First-principles data

1. Hf2FeIr (P4/mmm, #123): r2SCAN absorption of a small sphere in water (400 to 700 nm) 13 μm²/μm³, absorption of a small sphere in water (700 to 1350 nm) 6.7 μm²/μm³
2. TaSb3O8 (Pc, #7): r2SCAN mean Bader charge (Ta) 3.07 e, mean Bader charge (Sb) 2.41 e, mean Bader charge (O) -1.29 e
3. AgCuGaF6 (C2/c, #15): r2SCAN formation energy -2.14 eV per atom
4. Ca2RhGa3 (R-3m, #166): r2SCAN mean Bader charge (Ca) 1.31 e, mean Bader charge (Rh) -1.11 e, mean Bader charge (Ga) -0.50 e